a free-standing (101) film of 6 cation layers cut from tetragonal (P42/nmc) Hf0.5Zr0.5O2 (indexed on a 3.6 × 3.6 × 5.2 Å cell, Hf and Zr in alternate planes, with 2 H2O taken up on each face, doped with 1 Si for Hf per 45 Å² cell, dopants in the middle layers) was studied in one-shot HSE06 on r2SCAN+rVV10 orbitals and geometries (remark: not checked against measurements; sensitive to the arrangement of H; the k-mesh can miss a band edge), where its ionisation potential at the surface with the higher vacuum level before doping equals 7.64 eV, its IP (face with the lower vacuum level prior to doping) equals 7.42 eV, its EA at the face with the higher vacuum level prior to doping equals 1.98 eV, its electron affinity at the face with the lower pre-doping vacuum level equals 1.76 eV and its calculated VBM–CBM gap (counting any surface states) equals 5.66 eV.
Within r2SCAN+rVV10, a free-standing (101) slab of polar orthorhombic (Pca21) Hf0.5Zr0.5O2 with 8 cation layers (polar axis c, Hf and Zr in alternate planes, at +1.5% biaxial strain, with 1 × (OH⁻ added on the positive face and H⁺ added on the negative face) per 38 Å² cell) (remark: not checked against measurements; sensitive to the arrangement of H; the k-mesh can miss a band edge) is found to have an ionization energy (IE) of the surface toward which the polarization points of 6.91 eV, an ionisation energy at the polarisation's negative face of 5.38 eV, an electron affinity (positive polarization face) of 3.23 eV, a P− surface electron affinity of 1.70 eV and a calculated VBM–CBM gap (counting any surface states) of 3.68 eV.
Within one-shot HSE06 on r2SCAN+rVV10 orbitals and geometries, a free-standing (100) film of 6 cation layers cut from cubic (fluorite, Fm-3m) CeO2 (with 1 HF taken up on each face per 29 Å² cell) (remark: this method missed its lab check; sensitive to the arrangement of H; the k-mesh can miss a band edge) is found to have an ionization energy from the bulk VBM averaged over both surfaces of 8.17 eV.
a free-standing (100) slab of polar orthorhombic (Pca21) ZrO2 with 6 cation layers (polar axis c, 1×2 cell, bare, doped with 1 Y for Zr and 1 interstitial H per 51 Å² cell, dopants in the outermost cation layer) was studied in one-shot HSE06 on r2SCAN+rVV10 orbitals and geometries (remark: not checked against measurements; the doped film is only metastable; the k-mesh can miss a band edge), where its IE (dopant-side face) equals 7.23 eV, its IE (face away from the dopants) equals 8.35 eV, its χ (dopant-side surface) equals 2.01 eV, its E_vac − E_CBM at the far surface equals 3.13 eV and its calculated VBM–CBM gap (counting any surface states) equals 5.22 eV.
Within one-shot HSE06 on r2SCAN+rVV10 orbitals and geometries, a free-standing (001) film of 6 cation layers cut from monoclinic (P21/c) ZrO2 (2×1 cell, bare, doped with 2 Lu for Zr and 1 O vacancy per 54 Å² cell, dopants in the middle layers) (remark: not checked against measurements; the doped film is only metastable; the k-mesh can miss a band edge; 4f levels left out) is found to have an E_vac − E_VBM at the surface with the higher E_vac of 8.91 eV, an IE (lower-E_vac face) of 8.82 eV, an electron affinity Eea of the termination with the higher vacuum energy of 3.64 eV, an electron affinity relative to the lower of the film's two vacuum levels of 3.55 eV and a calculated VBM–CBM gap (counting any surface states) of 5.27 eV.
Within r2SCAN+rVV10, an unsupported 4-cation-layer slab model of the brookite TiO2 (210) surface (indexed on a 9.2 × 5.4 × 5.1 Å cell, with 4 HF taken up on each face per 73 Å² cell) (remark: not checked against measurements; sensitive to the arrangement of H; the k-mesh can miss a band edge) is found to have an E_vac − E_VBM averaged over both surfaces of 7.84 eV, an electron affinity E_vac − EC (avg. of both sides) of 4.89 eV and a calculated VBM–CBM gap (counting any surface states) of 2.95 eV.
a free-standing (111) film of 5 cation layers cut from polar orthorhombic (Pca21) HfO2 (polar axis c, with 1 × (3 O replaced by 2 N) on each face per 45 Å² cell) was studied in r2SCAN+rVV10 (remark: not checked against measurements; the k-mesh can miss a band edge), where its ionization energy (IE) of the surface toward which the polarization points equals 4.62 eV, its electron affinity (positive polarization face) equals 1.89 eV and its calculated VBM–CBM gap (counting any surface states) equals 2.73 eV.
Within one-shot HSE06 on r2SCAN+rVV10 orbitals and geometries, a free-standing (001) slab of antipolar orthorhombic (Pbca) ZrO2 with 6 cation layers (indexed on a 10.1 × 5.3 × 5.1 Å cell, bare, doped with 1 Si for Zr per 53 Å² cell, dopants in the second cation layer) (remark: not checked against measurements; the k-mesh can miss a band edge) is found to have an IE (dopant-side face) of 8.48 eV, an IE (face away from the dopants) of 7.50 eV, a χ (dopant-side surface) of 3.64 eV, an E_vac − E_CBM at the far surface of 2.66 eV and a calculated VBM–CBM gap (counting any surface states) of 4.84 eV.
an unsupported 4-cation-layer slab model of the rutile (P42/mnm) SnO2 (110) surface (2×1 cell, with 2 HF taken up on each face per 43 Å² cell) was studied in r2SCAN+rVV10 (remark: the same calculation in HSE06 missed its lab check; sensitive to the arrangement of H; the k-mesh can miss a band edge), where its ionization energy from the bulk VBM averaged over both surfaces equals 8.52 eV.
a free-standing fluorite-type CeO2 (Fm-3m) nanosheet with (111) faces and 6 cation layers (1×2 cell, bare, doped with 1 Hf for Ce per 102 Å² cell, dopants in the second cation layer) was studied in one-shot HSE06 on r2SCAN+rVV10 orbitals and geometries (remark: not checked against measurements; the k-mesh can miss a band edge), where its IE (dopant-side face) equals 7.12 eV and its IE (face away from the dopants) equals 7.12 eV.
Within one-shot HSE06 on r2SCAN+rVV10 orbitals and geometries, a free-standing (10-10) film of hexagonal La2O3, space group P-3m1, 8 cation layers thick (indexed on a 3.9 × 3.9 × 6.1 Å cell, bare) (remark: not checked against measurements; the k-mesh can miss a band edge) is found to have an E_vac − E_VBM at the surface with the higher E_vac of 5.69 eV, an IE (lower-E_vac face) of 5.65 eV, an electron affinity Eea of the termination with the higher vacuum energy of 1.42 eV, an electron affinity relative to the lower of the film's two vacuum levels of 1.38 eV and a calculated VBM–CBM gap (counting any surface states) of 4.27 eV.
Within one-shot HSE06 on r2SCAN+rVV10 orbitals and geometries, C2/m β-Ga2O3 as a free-standing (100) film of 6 cation layers (indexed on a 12.2 × 3.0 × 5.8 Å cell, 2×1 cell, bare, doped with 2 Mg for Ga and 1 O vacancy per 35 Å² cell, dopants in the second cation layer) (remark: not checked against measurements; the k-mesh can miss a band edge) is found to have an IE (dopant-side face) of 7.73 eV, an IE (face away from the dopants) of 8.18 eV, a χ (dopant-side surface) of 3.89 eV, an E_vac − E_CBM at the far surface of 4.34 eV and a calculated VBM–CBM gap (counting any surface states) of 3.84 eV.
Within r2SCAN+rVV10, an unsupported 6-cation-layer slab model of the rutile (P42/mnm) GeO2 (110) surface (2×1 cell, bare, doped with 2 Sc for Ge and 1 O vacancy per 36 Å² cell, dopants in the outermost cation layer) (remark: not checked against measurements; the k-mesh can miss a band edge) is found to have an IE (dopant-side face) of 7.23 eV, an IE (face away from the dopants) of 8.19 eV, a χ (dopant-side surface) of 5.05 eV, an E_vac − E_CBM at the far surface of 6.00 eV and a calculated VBM–CBM gap (counting any surface states) of 2.18 eV.
a free-standing (0001) film of 6 cation layers cut from wurtzite (P63mc) ZnO (2×2 cell, with 2 × (OH⁻ added on the positive face and H⁺ added on the negative face) per 36 Å² cell) was studied in one-shot HSE06 on r2SCAN+rVV10 orbitals and geometries (remark: this method missed its lab check; sensitive to the arrangement of H; the k-mesh can miss a band edge), where its bulk-referenced ionization potential of the positively polarized surface equals 5.38 eV and its ionization energy (IE) from the bulk VBM at the face with negative polarization charge equals 5.91 eV.
a substrate-free Hf0.5Zr0.5O2 film 6 cation layers thick, cut parallel to the (001) plane of the monoclinic P21/c crystal (Hf and Zr in alternate planes, 2×1 cell, bare, doped with 2 La for Hf and 1 O vacancy per 53 Å² cell, dopants in the second cation layer at the face with the lower vacuum level before doping) was studied in one-shot HSE06 on r2SCAN+rVV10 orbitals and geometries (remark: not checked against measurements; the doped film is only metastable; the k-mesh can miss a band edge), where its ionisation potential at the surface with the higher vacuum level before doping equals 8.69 eV, its IP (face with the lower vacuum level prior to doping) equals 7.38 eV, its EA at the face with the higher vacuum level prior to doping equals 3.46 eV, its electron affinity at the face with the lower pre-doping vacuum level equals 2.15 eV and its calculated VBM–CBM gap (counting any surface states) equals 5.23 eV.
a free-standing (101) film of 6 cation layers cut from anatase (I41/amd) TiO2 (2×1 cell, bare, doped with 1 Al for Ti and 1 interstitial H per 39 Å² cell, dopants in the outermost cation layer) was studied in r2SCAN+rVV10 (remark: not checked against measurements; the k-mesh can miss a band edge), where its IE (dopant-side face) equals 7.14 eV, its IE (face away from the dopants) equals 7.70 eV, its χ (dopant-side surface) equals 4.52 eV, its E_vac − E_CBM at the far surface equals 5.08 eV and its calculated VBM–CBM gap (counting any surface states) equals 2.62 eV.
Within one-shot HSE06 on r2SCAN+rVV10 orbitals and geometries, a free-standing (111) film of 6 cation layers cut from cubic (fluorite, Fm-3m) CeO2 (1×2 cell, bare, doped with 2 La for Ce and 1 O vacancy per 102 Å² cell, dopants in the middle layers) (remark: not checked against measurements; the k-mesh can miss a band edge) is found to have an E_vac − E_VBM at the surface with the higher E_vac of 7.18 eV and an IE (lower-E_vac face) of 7.06 eV.
Within one-shot HSE06 on r2SCAN+rVV10 orbitals and geometries, a free-standing (001) film of 6 cation layers cut from antipolar orthorhombic (Pbca) ZrO2 (indexed on a 10.1 × 5.3 × 5.1 Å cell, bare, doped with 1 Al for Zr and 1 interstitial H per 53 Å² cell, dopants in the middle layers) (remark: not checked against measurements; includes a lasting rearrangement of the host; the k-mesh can miss a band edge) is found to have an E_vac − E_VBM at the surface with the higher E_vac of 8.45 eV, an IE (lower-E_vac face) of 7.38 eV, an electron affinity Eea of the termination with the higher vacuum energy of 3.74 eV, an electron affinity relative to the lower of the film's two vacuum levels of 2.67 eV and a calculated VBM–CBM gap (counting any surface states) of 4.72 eV.
Within r2SCAN+rVV10, a free-standing (001) slab of polar orthorhombic (Pca21) ZrO2 with 6 cation layers (polar axis c, 1×2 cell, with 2 × (OH⁻ added on the positive face and H⁺ added on the negative face), doped with 1 Ba for Zr and 1 O vacancy per 53 Å² cell, dopants in the middle layers) (remark: not checked against measurements; sensitive to the arrangement of H; the k-mesh can miss a band edge) is found to have an ionization energy (IE) of the surface toward which the polarization points of 6.41 eV, an ionisation energy at the polarisation's negative face of 5.81 eV, an electron affinity (positive polarization face) of 2.64 eV, a P− surface electron affinity of 2.04 eV and a calculated VBM–CBM gap (counting any surface states) of 3.77 eV.
a substrate-free Hf0.5Zr0.5O2 film 6 cation layers thick, cut parallel to the (001) plane of the monoclinic P21/c crystal (Hf and Zr in alternate planes, 2×1 cell, bare, doped with 2 Dy for Hf and 1 O vacancy per 53 Å² cell, dopants in the second cation layer at the face with the lower vacuum level before doping) was studied in one-shot HSE06 on r2SCAN+rVV10 orbitals and geometries (remark: not checked against measurements; the k-mesh can miss a band edge; 4f levels left out), where its ionisation potential at the surface with the higher vacuum level before doping equals 8.89 eV, its IP (face with the lower vacuum level prior to doping) equals 9.02 eV, its EA at the face with the higher vacuum level prior to doping equals 3.84 eV, its electron affinity at the face with the lower pre-doping vacuum level equals 3.97 eV and its calculated VBM–CBM gap (counting any surface states) equals 5.05 eV.
an unsupported ultrathin film of alpha-phase Al2O3 (corundum, R-3c) consisting of 7 cation layers parallel to (0001) (indexed on a 4.8 × 4.8 × 13.0 Å cell, 2×2 cell, bare, doped with 2 Ca for Al and 1 O vacancy per 78 Å² cell, dopants in the outermost cation layer) was studied in one-shot HSE06 on r2SCAN+rVV10 orbitals and geometries (remark: not checked against measurements; the k-mesh can miss a band edge), where its IE (dopant-side face) equals 7.24 eV, its IE (face away from the dopants) equals 6.04 eV, its χ (dopant-side surface) equals 2.35 eV, its E_vac − E_CBM at the far surface equals 1.16 eV and its calculated VBM–CBM gap (counting any surface states) equals 4.89 eV.
Within r2SCAN+rVV10, free-standing wz-ZnO(10-10) (bulk space group P6_3mc, thickness of 6 cation layers) (2×1 cell, bare, doped with 1 Ca for Zn per 34 Å² cell, dopants in the middle layers) (remark: not checked against measurements; the k-mesh can miss a band edge) is found to have an E_vac − E_VBM at the surface with the higher E_vac of 5.98 eV, an IE (lower-E_vac face) of 5.84 eV, an electron affinity Eea of the termination with the higher vacuum energy of 4.84 eV, an electron affinity relative to the lower of the film's two vacuum levels of 4.70 eV and a calculated VBM–CBM gap (counting any surface states) of 1.14 eV.
a free-standing (010) slab of polar orthorhombic (Pca21) Hf0.5Zr0.5O2 with 6 cation layers (polar axis c, Hf and Zr in alternate planes, 2×1 cell, bare, doped with 1 Ti for Hf per 53 Å² cell, dopants in the outermost cation layer) was studied in r2SCAN+rVV10 (remark: not checked against measurements; the k-mesh can miss a band edge), where its IE (dopant-side face) equals 7.90 eV, its IE (face away from the dopants) equals 8.07 eV, its χ (dopant-side surface) equals 3.90 eV, its E_vac − E_CBM at the far surface equals 4.08 eV and its calculated VBM–CBM gap (counting any surface states) equals 4.00 eV.
Within r2SCAN+rVV10, a free-standing (100) film of 8 cation layers cut from rock salt (Fm-3m) AlN (2×2 cell, with 2 H2O taken up on each face per 32 Å² cell) (remark: not checked against measurements; it may have no barrier to the lower form; sensitive to the arrangement of H; only metastable; the k-mesh can miss a band edge) is found to have an E_vac − E_VBM averaged over both surfaces of 1.50 eV, an electron affinity E_vac − EC (avg. of both sides) of 0.72 eV and a calculated VBM–CBM gap (counting any surface states) of 0.77 eV.